Cd4ZnSTe4 (space group R3m) by PBEsol => mean atomic volume 30.9 Å³/atom
tetragonal Al2 Pd5 Pt1 (space group I4/mmm) by EAM (force field) (remark: doubtful: the cell and its end members may not have kept one structure) => ΔH_mix relative to Pt3Al (Pm-3m) and Pd3Al (Pm-3m) 20.89 meV per atom
Br2 Co1 O3 Sb2, F_O (site 2 of 2) in a sheet, 1 in every 12 substituted by r2SCAN+rVV10 (remark: not the ground state) => total magnetic moment per cell 11 μB, largest on-site spin moment 2.518 μB
Cl3 I1 N1 V1, 2D sheet by PBEsol => ionization potential 6.54 eV
TaWAu, (100) film, about 8 Å thick, with Ag for the outermost Au by r2SCAN => work function 4.11 eV
monoclinic ordered Ga0.125Al0.875P0.875As0.125 (space group Cm) by PET-OMAD-S (machine-learned potential) => arithmetic mean of the Voigt and Reuss shear moduli 42.15 GPa, VRH Young's modulus 107.6 GPa, νH 0.276, calculated Vickers hardness (empirical relation) 6.365 GPa
(0 1 0) orthorhombic Mg2 Sc1 Sn3 surface (space group Cmmm), film thickness 7.1 Å by HSE06 (remark: doubtful) => work function 4.02 eV
K2HTiF7 (space group P21/m), V substituting for Ti, 1 in 4 by BEEF-vdW => total magnetic moment per cell 1 μB, largest on-site spin moment 0.936 μB
orthorhombic CrAs2 (chromium diarsenide) (space group Pnn2), S_As, 1 in every 24 substituted by PET-OMat-S (machine-learned potential) => substitutional energy -0.52 eV
(1 0 0) tetragonal Fe1 La1 Sn3 surface (space group I4mm), film thickness 4.7 Å by HSE06 => density of states within about 0.2 eV of the Fermi energy 0.205 states/eV per atom, spin polarisation in the vicinity of the Fermi level -11.84 %, largest on-site spin moment 3.009 μB
(11-20) hexagonal uranium disilicide surface, film thickness 8.0 Å by PBEsol => surface energy σ 1.54 J/m²
Ga4PSb3 (space group P-43m) by PET-OMat-S (machine-learned potential) => arithmetic mean of the Voigt and Reuss shear moduli 30.81 GPa, VRH Young's modulus 76.62 GPa, elastic modulus C11 78.45 GPa, elastic modulus C12 35.44 GPa, elastic modulus C44 39.20 GPa, νH 0.243